{"compound": "ZrIrNiSn", "space_group": "R3m", "system": "+1.2% uniaxial strain along [11-20]", "method": "PBEsol", "average volume per atom [A^3/atom]": 16.3}
{"compound": "HfFeCoSi", "space_group": "P4_222", "method": "PBEsol", "average volume per atom [A^3/atom]": 12.7}
{"compound": "MnCo2PtNi4", "space_group": "P4/mmm", "method": "MACE-MPA-0 (machine-learned potential)", "average volume per atom [A^3/atom]": 11.9}
{"compound": "VHf2Se6", "space_group": "P-31m", "method": "rVV10", "average volume per atom [A^3/atom]": 24.1}
{"compound": "Ge7Si", "space_group": "P-4m2", "method": "MACE-MPA-0 (machine-learned potential)", "average volume per atom [A^3/atom]": 22.9}
{"compound": "Co2Pd3Fe", "space_group": "Pmm2", "method": "PBEsol", "average volume per atom [A^3/atom]": 12.9}
{"compound": "AuHg5", "space_group": "P2_1/m", "method": "PBEsol", "average volume per atom [A^3/atom]": 22.4}
{"compound": "D019 Ni3In", "method": "HSE06", "remark": "doubtful", "average volume per atom [A^3/atom]": 13.1}
{"compound": "Sc5Zn4Al", "space_group": "P4/mmm", "method": "WC", "average volume per atom [A^3/atom]": 18.2}
{"compound": "Ge3Sn4C3", "space_group": "R3m", "method": "PBEsol", "average volume per atom [A^3/atom]": 18.9}
{"compound": "SiGe2C", "space_group": "P3m1", "method": "rev-vdW-DF2", "average volume per atom [A^3/atom]": 18.1}
{"compound": "Cu2ZnSiSe4", "space_group": "Pmn2_1", "method": "rVV10", "average volume per atom [A^3/atom]": 22.3}